Simulation summary

InAl4As3Sb2 (C2) by DFT (PBEsol) => K0 61 GPa
orthorhombic ordered In0.4Al0.6Sb (Imm2) by DFT (PBEsol) => lowest ω_opt(Γ) (< 0 if imaginary) 36.00 cm-1
tetragonal HfAgGe2(100) slab (P4/nmm), 9.6 Å film by PET-MAD-S 1.6 (machine-learned potential) => surface energy σ 1.66 J/m^2
YNiF5 (C2/c), (100) surface, 8.1 Å film by DFT (PBEsol) (remark: not the ground state) => electron affinity χ 5.98 eV
monoclinic Au2Ag12In5(110) slab (C2/m), 13.3 Å film by DFT (PBEsol) (remark: doubtful) => density of states within about 0.2 eV of the Fermi energy 0.327 states/eV per atom
Co4Cu, (110)-oriented slab, about 12 Å thick ({210} on the underlying cubic axes), with Pt for the outermost Co by DFT (r2SCAN) => density of states within about 0.2 eV of the Fermi energy 0.817 states/eV per atom, DOS spin polarization near EF -67.49 %, maximum site-projected spin moment 2.138 μB
hexagonal Sc2Ni3Si (P63/mmc) by hybrid DFT (HSE06) => density of states within about 0.4 eV of the Fermi energy 0.388 states/eV per atom
tetragonal EuRh2Ge2(100) slab (I4/mmm), 6.2 Å film by HSEsol => density of states within about 0.2 eV of the Fermi energy 0.493 states/eV per atom, DOS spin polarization near EF 9.89 %, maximum site-projected spin moment 6.982 μB
fluorite-type platinum dialuminide (Fm-3m) by DFT (PBEsol) => density of states within about 0.4 eV of the Fermi energy 0.388 states/eV per atom
tetragonal Ag2Sn(100) slab (I4/mmm), 3.6 Å film by HISS+SOC (remark: doubtful) => density of states within about 0.2 eV of the Fermi energy 0.488 states/eV per atom
rhombohedral Zr3Te2Se (R32) by optPBE-vdW => formation energy from the elements -1.00 eV/atom
GdScSi (I4/mmm) by PBEsol+SOC => magnetic moment per atom 2.59 μB/atom
HfZr3N4 (P-6m2), neutral Zr vacancy (site 1 of 2), 32-atom cell by hybrid DFT (HSE06) => density of states within about 0.4 eV of the Fermi energy 0.213 states/eV per atom
tetragonal Mg2ZrRh (P4mm) by MS0 => density of states within about 0.4 eV of the Fermi energy 0.646 states/eV per atom
cubic TaW2Mo (F-43m) by hybrid DFT (HSE06) => density of states within about 0.4 eV of the Fermi energy 0.371 states/eV per atom
trigonal La6RhCo2(11-20) slab (P-31m), 3.5 Å film by r2SCAN+rVV10 => calculated band-gap energy 0.00 eV
monoclinic H2V2O5(100) slab (C2/m), 6.0 Å film by DFT (r2SCAN) => magnetic moment per atom 0.22 μB/atom
tetragonal Li2MgTiO4 (I-4m2), neutral V_O defect (6-fold site), 40-atom cell by DFT-LDA (remark: doubtful: the moment doesn't fit the electron count, so bands are partly filled on this k-mesh) => net μ_spin per cell 1.109 μB, maximum site-projected spin moment 0.215 μB
trigonal SrAg2SeTe(11-20) slab (P3m1), 4.5 Å film by DFT (r2SCAN) => electron affinity χ 2.87 eV
TiCoCu (P4/nmm), Pd substituting for Cu, 1 in 8 by SevenNet-0 (machine-learned potential) => substitution energy E_sub -0.56 eV
monoclinic Hf7CrZn4N4 (Cm) by hybrid DFT (HSE06) => calculated band-gap energy 0.00 eV
orthorhombic Mo2WPt6Cu3 (Cmmm) by r2SCAN+SOC (remark: doubtful: it includes the strain energy of another functional's geometry) => ΔH_mix relative to WPt2Cu (P4/mmm) and MoPt2Cu (P4/mmm) -0.982 meV per atom
Pt4Pd3 (Immm) by hybrid DFT (HSE06) => calculated band-gap energy 0.00 eV
HgSnBi2 (Fm-3m), (110) surface, 8.1 Å film by WC (remark: doubtful: it includes the strain energy of another functional's geometry) => surface energy σ 0.41 J/m^2
HfW2O8 (P-3m1), sheet, 3 layers by r2SCAN+D3(BJ) => electron affinity χ 5.12 eV
hexagonal Ca2La3Sn3 (P63/mcm), neutral H_i defect, 32-atom cell by DFT (r2SCAN) => maximum host-atom displacement 0.085 Å
CsAuTe, (001)-oriented slab, about 14 Å thick, with K for the outermost Cs by hybrid DFT (HSE06) => calculated minimum vertical band gap 1.793 eV
orthorhombic Cs2Zn7CdP2As4 (Fmm2) by N12 => density of states within about 0.4 eV of the Fermi energy 0.100 states/eV per atom, ΔH_mix relative to CsZn4PAs2 (P4/mmm) and CsCd4PAs2 (P4/mmm) 12.22 meV per atom
rhombohedral Ga2SnI6 (R3), In_Sn defect, 1 in 4 by rVV10 => net μ_spin per cell 0.999 μB, maximum site-projected spin moment 0.257 μB
hexagonal TiGa6 (P63/mmc), neutral Ga_Ti defect, 28-atom cell by r2SCAN+D3(BJ)-ATM+SOC => density of states within about 0.4 eV of the Fermi energy 0.334 states/eV per atom
tetragonal ordered Mg0.5Zn0.5Hf2(101) slab (P4/mmm), 12.2 Å film by r2SCAN+rVV10 => electron work function 3.42 eV
FeRh2Al8, (001) film, about 11 Å thick (on the ordered crystal's own axes), with In for the outermost Al by SCAN+rVV10 => density of states within about 0.2 eV of the Fermi energy 0.234 states/eV per atom